Simulation summary

formula  system  theory  remark  lower limit of log10 of the uptake rate on H-covered Ru over that on SiOCH (150 °C)  upper limit of log10 of the uptake rate on H-covered Ru over that on SiOCH (150 °C)
Ru(0001), with a full layer of H in fcc hollows versus methylated amorphous SiO2 (a model of SiOCH), with 2.8 Si-CH3 and 1.4 OH per nm²  initial uptake of bis(ethylcyclopentadienyl)ruthenium after the inhibitor (dimethylamino)trimethylsilane (100 Pa; a layer with a one-molecule gap in each cell wherever it stays, which leaves SiOCH with none), p$_{precursor}$ = 10 Pa  transition-state theory on optB88-vdW//r2SCAN+rVV10 (no better than guessing on published processes)  r2SCAN+rVV10 missed its lab check on sticking probabilities; first steps on ideal surfaces, not a film's selectivity; one patch of a glass that a learned potential made; the limits are for a further step that takes 1 s or no time; the slab may have a lower form; this approach missed its lab check on selectivity; uptake on H-covered Ru may be too high; uptake on SiOCH may be too high  0.9  4.6